First-principles data

| Crystal | Symmetry | System | Functional | Remark | Result |
|---|---|---|---|---|---|
| a free-standing (001) film of 3 cation layers cut from β (C2/m) Ga2O3 | - | indexed on a 12.2 × 3.0 × 5.8 Å cell, bare | LDA on r2SCAN+rVV10 geometries | not checked against measurements; it may have no barrier to the lower form; only metastable | size of the vacuum-level shift from one face to the other 0.34 eV |
| dissociation of adsorbed SiHF₃ into adsorbed SiF₃ and H on Rh(100) | - | - | rev-vdW-DF2 | this method missed its lab check; it probably has a faster way to split; no saddle was found on the path | top of the proposed energy profile, referenced to the adsorbed reactant 0.05 eV; maximum energy along the proposed reaction path, relative to the gas-phase reactant -0.16 eV |
| β-yttrium fluoride | - | substitutional Re impurity at the Y site (ReY) | HSE | this charge state isn't settled | closest rhenium–fluorine distance, charge state -3 2.04 Å; Re off-site displacement, q = -3 1.24 Å; closest rhenium–fluorine distance, charge state -4 2.09 Å; Re off-site displacement, q = -4 1.28 Å |
| AlCl adlayer on the Al-terminated Ni₂Al₃ (101̄1) facet | - | lateral cell area: 1.21 nm² | rev-vdW-DF2 | at best metastable in rev-vdW-DF2 | eΦ at an adsorbate coverage of 10.8 per nm² 4.92 eV; average Bader charge per adsorbate at a coverage of 10.8 nm⁻² -0.20 e |
| SiH₃F* on Si-terminated ZrSi₂(021) (c < a < b) | - | - | detailed balance with unit sticking on r2SCAN+rVV10//rev-vdW-DF2 | the same calculation in rev-vdW-DF2 missed its lab check on binding energies | log₁₀ of the desorption rate coefficient in s⁻¹ at 200 °C 10.8; log₁₀ of the desorption rate coefficient in s⁻¹ at 300 °C 11.6; log₁₀ of the desorption rate coefficient in s⁻¹ at 400 °C 12.1 |
| isolated Co adatom on Ru(0001) with 25% Mo in the top layer | - | - | GGA-PBEsol | the same calculation in r2SCAN+rVV10 missed its lab check on metal adatoms; the added element's arrangement is assumed | atomic adsorption energy with respect to the isolated atom (negative means binding) -4.891 eV |
| fluorinated monoclinic HfO₂(001) surface with 7.6 bridging F atoms per nm² | - | surface O atom (bonded to 2 Hf, and to Si of the adsorbate; 0.1 Å below the adsorbate-free surface's top heavy atom) beside reacted Si(OEt)4 (split into C6H15O3Si (on Hf and O) and C2H5O (on Hf)), surface concentration Γ = 0.95 nm⁻² | HSE06 ΔSCF on r2SCAN+rVV10 geometries | its lab check passed, but had no case like this; one of several forms of this termination; the surface is metastable, as it has a lower form; other products may be lower | O 1s BE (vs. E_vac of the adsorbate-free surface, one-point calibration to experiment) 537.52 eV; ΔEB(O 1s) relative to the substrate line 1.04 eV |
| intermediate 1 in the scission of the Ti-O bond of TiO₂ (cluster model Ti(OH)₃-OTi(OH)₃) by H₃PO₄ in an aqueous medium | - | 1 further explicit water, etchant at 1 mol/L, a path on which the metal first binds the new group; at this point: with the bond whole and a new group other than water on the metal | B3LYP-D4/C-PCM | - | Ti–O distance to the leaving group 1.877 Å |
| p(2×1)-O/Mo(110) (0.5 ML, threefold hollow) | - | C atom (in C3H8N; bonded to 3 H and C) of reacted Hf(NEtMe)4 (split into C9H24HfN3 (on Mo and O) and C3H8N (on Mo)), surface concentration Γ = 0.55 nm⁻² | RPBE ΔSCF on r2SCAN+rVV10 geometries | its lab check passed, but had no case like this; other products may be lower | C 1s binding energy (referenced to the Fermi level, calibrated to one measured line) 284.77 eV |
| wurtzite gallium nitride | - | Li–B defect pair (LiGa–BGa), overall spin moment 1 μB when the defect charge is -1, 0 μB when it is -2 | HISS | such values missed their lab check | Eem for electron capture at q = -1 (vertical, if radiative) 1.26 eV; optical ionization energy (vertical) for electron detrapping from charge -2 3.14 eV; Eem for hole capture at q = -2 (vertical, if radiative) 0.92 eV; vertical absorption energy for exciting a valence band electron to the defect at charge -1 2.80 eV |
| boron nitride | F4̄3m, cubic | vacancy–Si defect pair (VN–SiB), charge +1, spin 1/2, about Cs symmetry, nucleus: N with 4 B at 1.52 to 1.56 Å, 1.52 Å from the atom with the most spin, mean of 2 alike | HSE | - | a_iso(¹⁴N) 9.98 MHz; axial part b of the ¹⁴N hyperfine interaction (A∥ = a_iso + 2b) 2.25 MHz; e²Qq/h (¹⁴N) 0.17 MHz; EFG asymmetry parameter η 0.38; spin density integrated over the atom's Voronoi cell 0.038 electrons; s-orbital spin population in the atom's PAW sphere 0.003 electrons |
| α-quartz SiO2 | P3221 | B on Si's site next to Ga on Si's site, in its lowest form at each charge | HSE | the pair may not be bound; energies and stresses disagree on it; not checked against measurements | relaxation volume for q = -2, EF at the VBM -6.3 Å^3; relaxation volume in charge state -2 with the Fermi level at the conduction band minimum -39.9 Å^3 |
| gaseous V(SiH3)Cl3 | - | name: trichloro(silyl)vanadium | binary-encounter-Bethe (BEB) theory on G0W0 levels//ωB97X-D3(BJ) | not checked against measurements | total electron impact ionisation cross-section at 70 eV 18.2 Å²; total electron impact ionisation cross-section at 100 eV 17.5 Å²; total electron impact ionisation cross-section at 200 eV 13.6 Å²; total electron impact ionisation cross-section at 500 eV 7.87 Å²; total electron impact ionisation cross-section at 1000 eV 4.74 Å² |
| Zr in place of one Ni atom in the top plane of the Ni-terminated δ-Ni2Si(100) surface | - | axes b < a < c | rev-vdW-DF2 | this method missed its lab check on pure metals; the clean slab may be magnetic | substitution energy ΔE_sub (Zr source: solid Zr, Ni sink: bulk ferromagnetic Ni) -0.12 eV |
| clean TiN(100) | - | O atom (in C4H10AlO; bonded to C and Al, and to Ti of the surface) of the adsorbed product of the step AlMe2(OiPr) → AlMe(OiPr)* + Me*, surface concentration Γ = 0.86 nm⁻² | r2SCAN ΔSCF on r2SCAN+rVV10 geometries | its lab check passed, but had no case like this; the program warned about the relaxation's electronic state; the product may have lower forms; the hole is probably overscreened in this small cell | O 1s binding energy (referenced to the Fermi level, calibrated to one measured line) 532.52 eV |
| indium gallium oxide (amorphous, 1 In per 5 Ga) | - | Ga atom (neighbours O at 1.90, 1.93, 1.94 and 1.99 Å; H at 1.67 Å; nearest metal Ga at 2.94 Å; 1.67 Å from the defect) at an O vacancy holding two H (charge 0; as two H on metals; the missing O was bonded to 3 Ga; nearest metals Ga at 2.0 Å, Ga at 2.1 Å, Ga at 2.5 Å, Ga at 3.4 Å and In at 3.5 Å) | r²SCAN | such values missed their lab check; a learned potential made the glass | ⁷¹Ga quadrupole coupling C_Q (eQV_zz/h) 15.2 MHz; EFG asymmetry parameter η 0.29 |
| hydroxylated monoclinic ZrO2(-111), with 4.5 bridging OH per nm² | - | C atom (bonded to 3 H and C) of intact adsorbed BuNH2, coverage 0.75 per nm² | r2SCAN+rVV10 | a bond of the surface opens | C–H bond length 1.09 Å; length of the C–C bond 1.52 Å; height z (z = 0 at the top heavy atom of the adsorbate-free surface) 2.2 Å |
| Pca2₁ HfO₂ with 3.12% Be on cation sites, compensated by vacancies on 1.56% of O sites | - | epitaxially strained to the (001) plane of the polar phase at 0% biaxial strain, in its own lowest-energy orientation, single Hf₃₁BeO₆₃ SQS | r2SCAN+rVV10 | - | cell volume normalised by the number of cation sites 33.12 Å^3; average biaxial film stress σf (compressive negative) 0.0 GPa |
| ordered Mg₀.₅Zn₀.₅O | Pmc2₁, orthorhombic | substitutional Ag impurity at the Zn site (AgZn), ordered alloy | HSE | - | closest silver–oxygen distance, charge state +1 2.09 Å; Ag off-site displacement, q = +1 0.14 Å; closest silver–oxygen distance, charge state 0 2.11 Å; Ag off-site displacement, q = 0 0.11 Å; closest silver–oxygen distance, charge state -1 2.27 Å; Ag off-site displacement, q = -1 0.02 Å |
| tantalum nitride | Fm3̄m, cubic | (100) surface plane, slab thickness 15.4 Å, stepped termination, in-plane cell 3.11 Å × 6.22 Å | r²SCAN | in r2SCAN the structure is unstable, or nearly so, even before it's strained; may depend on the slab's thickness; r2SCAN probably overstates the clean faces' magnetism; the clean faces are a reconstruction, which may need heat to form; the slab has begun to turn into another phase | WF (the lower of its 2 distinct values) 2.76 eV; WF (the higher of its 2 distinct values) 5.25 eV |
| Al/Ir-terminated IrAl(110) with one Ir atom 0.3 Å below the surface replaced by Rh | - | - | rev-vdW-DF2 | - | height h of Rh above the top atoms of the bare surface -0.25 Å; shift of Rh from its lattice site 0.00 Å; nearest Rh–Al separation 2.49 Å; nearest Rh–Ir separation 2.97 Å; partial charge on Rh from Bader analysis -1.57 e; maximum host-atom displacement 0.02 Å |
| In₂O₃:P (Ia-3, [P] = 9.5×10²⁰ cm⁻³, 3.12% of In sites) | - | periodic supercell, dopant charge state q = 0, site next to 6 O, undoped r2SCAN cell parameters, site point group 2, SOC not included | LAK on r2SCAN geometries | not checked against measurements | EF relative to the CB edge (undoped host, rigid bands, equal number of added electrons) 1.654 eV; rigid-band density of states at the Fermi level of the undoped host at the same electron concentration 2.4e+21 per eV per cm³ |
| Si(100)-(2×1) with one F on each dimer atom and adsorbed CO₂ | - | coverage 0.85 per nm², reacted: 1 of its O on 1 Si, its C on 1 Si, inserted into a surface bond, and in the surface 1 Si-Si bond opened | rev-vdW-DF2//r2SCAN+rVV10 | not checked against measurements; other products may be lower | reactive adsorption energy from the gas (negative if exothermic) -0.51 eV |
| vacancy on the Ga site near the interface of Al₂O₃ and As-terminated In₀.₅Ga₀.₅As (001) | - | 8.4 Å deep in In₀.₅Ga₀.₅As at the lower interface 2, As-terminated In₀.₅Ga₀.₅As(001)/Al₂O₃, 4 As neighbours | HISS | one site in one model; the defect moves or rebonds away from this site; not converged with the cell's size; the same calculation in HSE06 missed its lab check | thermodynamic charge-state transition energy (+1/-3) from the valence band top of In₀.₅Ga₀.₅As 0.76 eV |
| Si–C bond cleavage by aqueous F⁻ in the low-k organosilicate cluster model Si(OH)₃-CH₃ | - | 4 explicit H2O added, c(etchant) = 1 mol/L, alternative path other than the lowest found, dissociative | LC-ωPBE-D3(BJ)/SMD//B3LYP-D4 | this method missed its lab check; rough, as a constrained structure stands in for a saddle | Gibbs energy of activation at 25 °C taken as the largest increase from the reactants or any preceding minimum 199.8 kJ/mol |
| α-alumina | R3̄c, rhombohedral | vacancy–Ga defect pair (VAl–GaAl), charge 0, spin 3/2, about C1 symmetry, nucleus: Ga with 6 O at 1.87 to 2.06 Å, part of the defect, 2.03 Å from the atom with the most spin | DD-PBE0 on HSE06 geometries | a state with opposed spins is lower; the ground state is unsure; the isotropic part lacks core polarization | isotropic hf interaction constant a of ⁶⁹Ga -29.8 MHz; ⁶⁹Ga anisotropic hyperfine parameter b (A∥ = a + 2b) 0.82 MHz |
| initial complex of Co(CH₂CHCH₂)(CO)₃ with Al(C₂H₅)₃ on the gas-phase ligand-exchange pathway to Co(C₂H₅)(CO)₃ + Al(CH₂CHCH₂)(C₂H₅)₂ | - | calculated as a singlet | ωB97X-D3(BJ) | - | Al–C separation for the bond created by the reaction 3.12 Å; Al-C MBO (bond formed on reaction) 0.04 |
| indium gallium oxide (amorphous, 3 In per 1 Ga) | - | In atom (bonded to 6 O at 2.06 to 2.48 Å), undefected host, quenched structure no. 5 | r²SCAN | such values missed their lab check, which had only other elements; a learned potential made the glass | nuclear quadrupole interaction constant C_Q(¹¹⁵In) 308 MHz; EFG asymmetry parameter η 0.11 |
| Ta(110) with a terrace F density of 0.8 per nm² | - | etch step *TaF + *F → TaF2(g) (the Ta is an adatom, and takes F from the terrace), A = 1.23 nm² per surface cell | transition-state theory on rev-vdW-DF2//r2SCAN+rVV10 | not checked against measurements; a higher saddle may lie on the way; its electronic state is in doubt; the products lie above the transition state | log10[k(25 °C)/s⁻¹] for crossing the barrier 2.7; log10[k(250 °C)/s⁻¹] for crossing the barrier 6.8; log10[k(600 °C)/s⁻¹] for crossing the barrier 8.9 |
| Ni3Al | Pm-3m | L12 structure, in shear on (111) along [-1-12], other stresses relaxed | r²SCAN | not checked against measurements; in PBEsol an instability sets in before the peak | engineering shear strain γm corresponding to the stress maximum 28 % |
| bilayer of H-WSTe (Te-W-S from the bottom) on H-WSTe (S-W-Te from the bottom) in AbA BcB stacking | - | stacking order: bottom → top, anions: uppercase | rev-vdW-DF2 with spin-orbit coupling | not checked against measurements | Γ-point valence band edge referenced to the upper vacuum level -5.888 eV; layer-resolved VBM weight (layer 1, numbered bottom to top) 44 %; layer-resolved VBM weight (layer 2, numbered bottom to top) 56 %; CBM energy at 0.59 of the distance from Γ to K, referenced to the top-surface vacuum level -4.908 eV; wavefunction weight on layer 1 from the bottom at the conduction band edge Ec 59 %; wavefunction weight on layer 2 from the bottom at the conduction band edge Ec 41 % |
| amorphous In-Ga-Zn-O (In:Ga:Zn = 2:1:2) | - | O atom (neighbours Ga at 1.93 Å (which has 4 O), Ga at 1.93 Å (4 O), Zn at 2.00 Å (4 O), Zn at 2.05 Å (2 O); 2.86 Å from the defect) at an O vacancy with one H 2.2 Å away (charge -1; as H on metal; the missing O was bonded to 2 In and 1 Zn; the metals nearest to the vacant site are Zn at 1.7 Å, In at 2.0 Å, In at 2.4 Å, Zn at 2.9 Å and Ga at 3.5 Å) | LAK on r2SCAN geometries | such values missed their lab check; a learned potential made the glass; metals trap two of the electrons, and in HSE06 such forms are almost never as stable as charge +1 | ¹⁷O quadrupolar coupling constant C_Q 1.53 MHz; EFG asymmetry parameter η 0.76 |